Compound; Symmetry; Functional; Average volume per atom [Å³/atom]
BaSb2P; No. 12; DFT-r2SCAN; 32.7
strontium rhodium phosphide (SrRh5P2); No. 71; DFT-r2SCAN; 15.8
La2Os4Ga3CuC2; I4mm; DFT-HSE06; 15.9
NbPtCu3Ni intermetallic; No. 160; DFT-PBEsol; 12.5